Calculated properties

r²SCAN ΔSCF on r²SCAN+rVV10 geometries run on bare Au(111), surface Au atom (bonded to 9 Au, and to Si of the adsorbate; 0.2 Å above the adsorbate-free surface's top heavy atom) beside the adsorbed product of the step SiMe3(NMe2) → SiMe3* + NMe2*, coverage 0.86 per nm² (remark: its lab check passed, but had no case like this; the real surface's full reconstruction is left out; the product may have lower forms) finished: Au 4f7/2 BE (vs. EF, one-point calibration to experiment) = 84.19 eV, XPS chemical shift of Au 4f7/2 from the substrate component = 0.25 eV, initial-state Au 4f7/2 chemical shift referenced to the substrate signal = 0.42 eV, final-state term of ΔEB(Au 4f7/2) relative to the substrate peak = -0.17 eV